DFT results

Within r²SCAN, the (310) surface of Sc3TaRu4 [Im-3m] is found to have an E_surf of 2.56 J/m^2.

Within r²SCAN, the (110) facet of Ta2WOs [Fm-3m] is found to have an E_surf of 3.28 J/m^2.

The (11-1) surface of CuNpTe2 [P21/c] was studied in r²SCAN, where its E_surf equals 0.33 J/m^2.

Within r²SCAN, the (20-1) facet of K5Sb2P2 [C2/m] is found to have an E_surf of 0.28 J/m^2.

The (10-11) facet of RbAlP [P63/mmc] was studied in r²SCAN (remark: perhaps lowered by a distortion), where its E_surf equals 0.21 J/m^2.

The (33-1) surface of CdZn2S3 [Cc] was studied in r²SCAN, where its E_surf equals 0.51 J/m^2.

The (100) facet of SrAg8Al4 [I4/mmm] was studied in r²SCAN, where its E_surf equals 0.98 J/m^2.

The (001) surface of scheelite-type PbWO4 [I41/a] was studied in r2SCAN+rVV10, where its E_surf equals 0.50 J/m^2.